LiBiPt2O4 (space group P4/nmm); r2SCAN; V/N: 13 Å^3/atom
monoclinic Pr2BC (space group C2/m); r2SCAN+rVV10; electric field gradient (EFG) Vzz at boron nuclei: -2.06 ×10²¹ V/m²; (Vxx − Vyy)/Vzz at the B site: 0.08; B NQCC (absolute value): 2.02 MHz; max. NQR freq. (B): 1.01 MHz; electric field gradient (EFG) Vzz at carbon nuclei: -2.34 ×10²¹ V/m²; (Vxx − Vyy)/Vzz at the C site: 0.01
orthorhombic SrPt (space group Cmcm); r2SCAN; Pt 5d electron count per atom (filled states): 9.5; centroid of the occupied Pt 5d PDOS (EF = 0): -2.15 eV
Ni2Cu (space group Immm); r2SCAN; average QTAIM charge of Ni: -0.01 e; average QTAIM charge of Cu: 0.02 e
orthorhombic GaIrSe3 (space group Pnma); r2SCAN; Ga 4s electron count per atom (filled states): 1.1; normalized first moment of the occupied Ga 4s projected density of states about the VBM: -7.04 eV; Ga 4p electron count per atom (filled states): 1.7; Ir 5d electron count per atom (filled states): 7.7; normalized first moment of the occupied Ir 5d projected density of states about the VBM: -2.40 eV; Se 4p electron count per atom (filled states): 4.3
orthorhombic RuPdZnSn (space group Pmmm); r2SCAN; Ru 4d electron count per atom (filled states): 7.8; centroid of the occupied Ru 4d PDOS (EF = 0): -2.38 eV; Pd 4d electron count per atom (filled states): 9.4; centroid of the occupied Pd 4d PDOS (EF = 0): -3.85 eV; Zn 3d electron count per atom (filled states): 10; centroid of the occupied Zn 3d PDOS (EF = 0): -7.60 eV
tetragonal ZrTcSb (space group I4/mmm); r2SCAN; average atomic basin volume of zirconium from Bader analysis: 15.4 Å^3; average atomic basin volume of technetium from Bader analysis: 18.0 Å^3; average atomic basin volume of antimony from Bader analysis: 28.1 Å^3
monoclinic Tl3IrCl6 (space group P21/c); r2SCAN+rVV10; computed smallest direct gap including spin–orbit coupling (SOC): 1.62 eV
V3MnGa (space group C2/m); r2SCAN; Ga NQCC (absolute value): 18.3 MHz; max. NQR freq. (Ga): 9.59 MHz
ScZn2Ga (space group P4/mmm); r2SCAN; unscreened Drude plasma energy: 6.34 eV; lowest principal unscreened plasma frequency: 6.27 eV; position of the lowest plasmon resonance: 13.87 eV; solar absorptance αs (opaque): 37 %; light transmittance τv of a 10 nm layer: 22 %; width of the hyperbolic region: 0.00 eV
tetragonal Cu8O7 (space group I-4m2); r2SCAN+U; worst-axis ρ0λ: 215 ×10⁻¹⁶ Ω m²; spin polarization P of the electric current: 100 %
rhombohedral RbCd4AsP2 (space group R-3m); r2SCAN+rVV10 shifted to the HSE06 gap; computed onset–gap separation (E_onset − E_gap): 0.04 eV; direct absorption onset at α = 10 μm⁻¹: 2.03 eV; direct absorption coefficient at 589 nm: 22 per μm; ideal solar cell efficiency for a 0.5 μm thick absorber with direct absorption only: 15.4 %
tetragonal Rb2Mg5Tl3 (space group I4/mmm); r2SCAN; Tl 6s contribution to N(EF) in states per eV per Tl atom: 0.026; Tl 6p contribution to N(EF) in states per eV per Tl atom: 1.31
orthorhombic Y6Rh5Pd (space group Cmmm); r2SCAN; ratio of absorption cross-section to particle volume for a small sphere suspended in water at wavelengths of 400 to 700 nm: 24 μm²/μm³; ratio of absorption cross-section to particle volume for a small sphere suspended in water at wavelengths of 700 to 1350 nm: 5.9 μm²/μm³
tetragonal CuCoAlO4 (space group P4122); r2SCAN+U; Cu 3d electron count per atom (filled states): 9.0; normalized first moment of the occupied Cu 3d projected density of states about the VBM: -4.92 eV; Co 3d electron count per atom (filled states): 7.2; normalized first moment of the occupied Co 3d projected density of states about the VBM: -2.62 eV; Al 3p electron count per atom (filled states): 0.6; normalized first moment of the occupied Al 3p projected density of states about the VBM: -4.72 eV
hexagonal CaIr2Al9 (space group P6/mmm); r2SCAN; average atomic basin volume of calcium from Bader analysis: 16.9 Å^3; average atomic basin volume of iridium from Bader analysis: 42.4 Å^3; average atomic basin volume of aluminum from Bader analysis: 13.7 Å^3
orthorhombic La6MgIn5 (space group Cmmm); r2SCAN; real relative permittivity (n² − k²) at 633 nm: -1.2; imaginary permittivity ε″ at 633 nm: 21
monoclinic K3InSe3 (space group C2/m); HSE06; computed Eg (direct): 3.00 eV; computed band gap in the presence of spin-orbit coupling: 2.88 eV
Y2RuSn2 (space group C2/m); r2SCAN; DOS at EF with SOC: 0.47 per eV per atom
CsRb2K2ReO6 (space group C2/m); r2SCAN shifted to the HSE06 gap; direct absorption onset at α = 1 μm⁻¹: 3.96 eV; computed onset–gap separation (E_onset − E_gap): 0.29 eV; direct absorption onset at α = 10 μm⁻¹: 4.21 eV; direct absorption coefficient at 589 nm: 0.00 per μm; ideal solar cell efficiency for a 0.5 μm thick absorber with direct absorption only: 0.1 %
monoclinic Ca2Ni2Ge (space group C2/c); r2SCAN; average QTAIM charge of Ca: 1.30 e; average QTAIM charge of Ni: -0.86 e; average QTAIM charge of Ge: -0.88 e
Sc(HPO4)(H2PO4)·H2O (space group P21/c); r2SCAN; average electron effective mass: 10.00 mₑ
trigonal LaNb7O19 (space group P321); r2SCAN + SOC; valence-band spin splitting Δv: 0.00 meV; conduction-band spin splitting: 3 meV; spin-splitting strength α in the conduction band: 0.09 eV Å
monoclinic YPd2Zn2 (space group P21/m); r2SCAN; unscreened Drude plasma energy: 4.68 eV; lowest principal unscreened plasma frequency: 3.86 eV; position of the lowest plasmon resonance: 10.75 eV; plasmonic quality factor −ε1/ε2 at 633 nm: 0.71; solar absorptance αs (opaque): 36 %; light transmittance τv of a 10 nm layer: 43 %